formula & symmetry & system & functional & remark & result \\
\hline
HfZrO4 & Pc & Ga on Hf's site next to a vacancy of O, on the O site with 2 Hf + 1 Zr neighbours at a mean 2.11 Å, net spin 1 μB at charge 0 and 0 μB at charge -1 & DD-r2SCAN & one charge is never the lowest (negative U); such values missed their lab check & Franck–Condon energy EFC in final charge state 0, from the ground-state geometry of initial charge state -1 1.78 eV; Franck–Condon energy EFC in final charge state -1, from the ground-state geometry of initial charge state 0 1.62 eV \\
cubic yttria & - & interstitial H, overall spin moment 1 μB when the defect charge is 0, 0 μB when it is -1, metastable arrangement when it is 0 & DD-r2SCAN & one charge is never the lowest (negative U); such values missed their lab check & Franck–Condon energy EFC in final charge state 0, from the ground-state geometry of initial charge state -1 1.41 eV; Huang–Rhys factor in charge state 0, starting from the geometry of charge state -1 39; effective phonon energy at charge 0, 0/-1 configuration coordinate 32 meV; Franck–Condon energy EFC in final charge state -1, from the ground-state geometry of initial charge state 0 1.62 eV; Huang–Rhys factor in charge state -1, starting from the geometry of charge state 0 42; effective phonon energy at charge -1, 0/-1 configuration coordinate 35 meV \\
c-indium(III) oxide & - & complex formed by a vacancy on the In sublattice and substitutional Mg on the In site, 6-fold O-coordinated In site (mean distance 2.18 Å) and 6-fold O-coordinated In site (mean distance 2.19 Å), total magnetic moment 4 μB for q = +2 and 3 μB for q = +1 & DFT-HSE06 & the same atoms are lower as another defect; from an extrapolated curve; such values missed their lab check & Franck–Condon energy EFC in final charge state +2, from the ground-state geometry of initial charge state +1 0.87 eV; Huang–Rhys factor in charge state +2, starting from the geometry of charge state +1 28 \\
anatase titania & I4_1/amd, No. 141 & substitutional Cr on the Ti site, net magnetization 2 μB (q = 0), 3 μB (q = -1) & DFT-HSE06 & such values missed their lab check & Franck–Condon energy EFC in final charge state 0, from the ground-state geometry of initial charge state -1 1.03 eV; Huang–Rhys factor in charge state 0, starting from the geometry of charge state -1 18; effective phonon energy at charge 0, 0/-1 configuration coordinate 51 meV; Franck–Condon energy EFC in final charge state -1, from the ground-state geometry of initial charge state 0 1.17 eV; Huang–Rhys factor in charge state -1, starting from the geometry of charge state 0 22; effective phonon energy at charge -1, 0/-1 configuration coordinate 48 meV \\
4H-silicon carbide & - & complex formed by substitutional Ti on the Si site and substitutional Be on the Si site, on a hexagonal Si lattice site and a quasi-cubic Si lattice site, respectively, total spin moment 1 μB in the -1 charge state and 0 μB in the -2 charge state & DD-r2SCAN & such values missed their lab check & Franck–Condon energy EFC in final charge state -1, from the ground-state geometry of initial charge state -2 0.44 eV; Huang–Rhys factor in charge state -1, starting from the geometry of charge state -2 7.4; effective phonon energy at charge -1, -1/-2 configuration coordinate 53 meV; Franck–Condon energy EFC in final charge state -2, from the ground-state geometry of initial charge state -1 0.77 eV; Huang–Rhys factor in charge state -2, starting from the geometry of charge state -1 10; effective phonon energy at charge -2, -1/-2 configuration coordinate 74 meV \\
diamond cubic silicon & Fd-3m, No. 227 & substitutional Ir impurity & DD-RSH-CAM & unreliable, as a larger cell changes the relaxation energy greatly & Franck-Condon shift dFC for capture of a hole by a center of charge 0 0.21 eV \\
wurtzite aluminum nitride & P6_3mc, No. 186 & complex formed by a vacancy on the N sublattice and substitutional Ge on the Al site, net magnetization 0 μB (q = +2), 1 μB (q = +1) & DFT-HSE06 & such values missed their lab check & Franck–Condon energy EFC in final charge state +2, from the ground-state geometry of initial charge state +1 0.94 eV; Huang–Rhys factor in charge state +2, starting from the geometry of charge state +1 28; effective phonon energy at charge +2, +2/+1 configuration coordinate 28 meV; Franck–Condon energy EFC in final charge state +1, from the ground-state geometry of initial charge state +2 1.02 eV; Huang–Rhys factor in charge state +1, starting from the geometry of charge state +2 26; effective phonon energy at charge +1, +2/+1 configuration coordinate 34 meV \\
hexagonal gallium(III) nitride & - & complex formed by a vacancy on the Ga sublattice and substitutional S on the N site, net magnetization 2 μB (q = 0), 1 μB (q = -1) & DD-r2SCAN & such values missed their lab check & Franck–Condon energy EFC in final charge state 0, from the ground-state geometry of initial charge state -1 0.62 eV; Huang–Rhys factor in charge state 0, starting from the geometry of charge state -1 14; effective phonon energy at charge 0, 0/-1 configuration coordinate 38 meV; Franck–Condon energy EFC in final charge state -1, from the ground-state geometry of initial charge state 0 0.66 eV; Huang–Rhys factor in charge state -1, starting from the geometry of charge state 0 14; effective phonon energy at charge -1, 0/-1 configuration coordinate 41 meV \\
tetragonal SrTiO3 & I4/mcm & Ru on Ti's site, net spin 1 μB at charge -1 and 0 μB at charge -2 & DD-r2SCAN & depends on the cell's size; may include a distortion of the host itself; such values missed their lab check & Franck–Condon energy EFC in final charge state -1, from the ground-state geometry of initial charge state -2 0.64 eV; Huang–Rhys factor in charge state -1, starting from the geometry of charge state -2 12; effective phonon energy at charge -1, -1/-2 configuration coordinate 38 meV; Franck–Condon energy EFC in final charge state -2, from the ground-state geometry of initial charge state -1 0.63 eV; Huang–Rhys factor in charge state -2, starting from the geometry of charge state -1 12; effective phonon energy at charge -2, -1/-2 configuration coordinate 38 meV \\
IGZO & P2/m, No. 10 & complex formed by antisite Zn on the Ga sublattice and substitutional Sn on the Ga site, ordered cations, spin moment of 1 μB in the +1 charge state and 0 μB in the 0 charge state & DFT-HSE06 & from an extrapolated curve; such values missed their lab check & Franck–Condon energy EFC in final charge state +1, from the ground-state geometry of initial charge state 0 0.61 eV; Huang–Rhys factor in charge state +1, starting from the geometry of charge state 0 19 \\
α-Al2O3 & R-3c & vacancy of O next to a vacancy of O, net spin 1 μB at charge +1 and 0 μB at charge 0 & DFT-r2SCAN & such values missed their lab check & Franck–Condon energy EFC in final charge state +1, from the ground-state geometry of initial charge state 0 1.17 eV; Huang–Rhys factor in charge state +1, starting from the geometry of charge state 0 18; effective phonon energy at charge +1, +1/0 configuration coordinate 53 meV; Franck–Condon energy EFC in final charge state 0, from the ground-state geometry of initial charge state +1 1.15 eV; Huang–Rhys factor in charge state 0, starting from the geometry of charge state +1 18; effective phonon energy at charge 0, +1/0 configuration coordinate 52 meV \\
monoclinic HfO2 & P21/c & Ba on Hf's site next to Ta on Hf's site, net spin 1 μB at charge 0 and 0 μB at charge -1, in a metastable form at charge -1 & DFT-HSE06 & one charge is never the lowest (negative U); such values missed their lab check & Franck–Condon energy EFC in final charge state 0, from the ground-state geometry of initial charge state -1 1.21 eV; Huang–Rhys factor in charge state 0, starting from the geometry of charge state -1 49; effective phonon energy at charge 0, 0/-1 configuration coordinate 20 meV; Franck–Condon energy EFC in final charge state -1, from the ground-state geometry of initial charge state 0 1.63 eV; Huang–Rhys factor in charge state -1, starting from the geometry of charge state 0 64; effective phonon energy at charge -1, 0/-1 configuration coordinate 22 meV \\